r²SCAN run on La4Ag (I4/m) finished: volume per atom = 33.8 Å3/atom
r²SCAN run on ZrNbCo4 (F-43m) finished: volume per atom = 13.4 Å3/atom